{"compound": "a-SiO2 (4.1 OH/nm²)", "system": "reaction O-H* + Hf(NMe2)4 → O-Hf(NMe2)3* + HNMe2 (Hf(NMe2)4 = tetrakis(dimethylamido)hafnium) at a full inhibitor layer of butyltrihydroxysilane (bound by Si(nBu)(OH)3 + H* → SiC4H11O2* + H2O; 2.8 per nm²), 1.45 nm² periodic slab model", "method": "HSE06-D3(BJ)//r²SCAN+rVV10", "remark": "not checked against measurements; one patch of a glass that a learned potential made; the separated products may be too high; the slab has a lower form", "reaction energy including product desorption, relative to the separated reactants [eV]": -0.99}
{"compound": "elementary step CH2CNC* + O* → CHCNC* + OH* on Ru(10-15)", "method": "rev-vdW-DF2", "remark": "not checked against measurements", "reaction energy E_rxn, non-interacting separate adsorbates [eV]": 0.29}
{"compound": "reaction TiCpCl3* + H* → TiCpCl2* + HCl* on Al-terminated Al3Ti(110)", "method": "r²SCAN+rVV10//rev-vdW-DF2", "remark": "this method puts whole depositions too far uphill; may include the slab's own magnetism", "reaction energy E_rxn, non-interacting separate adsorbates [eV]": 0.54}
{"compound": "bare molybdenum(110)", "system": "reaction SiH2(NEt2)2 → SiH(NEt2)2* + H* (SiH2(NEt2)2 = bis(diethylamino)silane) at a full inhibitor layer of (dimethylamino)trimethylsilane (bound by SiMe3(NMe2) → SiC5H14N* + ½ H2; 2.0 per nm²), 1.54 nm² periodic slab model", "method": "r²SCAN+rVV10", "remark": "not checked against measurements; the inhibitors move aside, over an unknown barrier", "reaction energy with the products still adsorbed, referenced to the separated reactants [eV]": -1.70}
{"compound": "reaction of adsorbed cyclo[CCHCHCHCHCH] with adsorbed O to adsorbed cyclo[CCCHCHCHCH] and OH on Ir(211)", "method": "RPBE//rev-vdW-DF2", "remark": "not checked against measurements", "reaction energy E_rxn, non-interacting separate adsorbates [eV]": 0.03}
{"compound": "aminated m-HfO2(001) with 3.8 bridging NH2 and 3.8 bridging OH per nm²", "system": "etch step *Hf + *OH + HCl(g) → *Hf-Cl + H2O(g) (HCl turning OH into H2O), in-plane supercell area: 1.06 nm2", "method": "HSE06-D3(BJ)//r²SCAN+rVV10", "remark": "not checked against measurements; other bonds change too; the surface is metastable, as it has a lower form", "reaction energy at infinite separation of both reactants and products [eV]": 0.58, "reaction energy before product desorption, relative to the separated reactants [eV]": -1.48, "product desorption energy [eV]": 2.07}
{"compound": "the reaction RuH(PF3)4* → Ru(PF3)4* + H* on Al-terminated RuAl(100)", "method": "r²SCAN+rVV10//rev-vdW-DF2", "remark": "this method puts whole depositions too far uphill", "reaction energy E_rxn, non-interacting separate adsorbates [eV]": -0.23}
{"compound": "otherwise H-covered Si(110)", "system": "reaction I* + H* → HI(g) (recombinative desorption) at two top atoms that surface each other across a trough (Si-I and Si-H), 1.25 nm² cell", "method": "HSE06-D3(BJ)//r²SCAN+rVV10", "remark": "not checked against measurements", "energy change of reaction, final state = separated products [eV]": 3.32}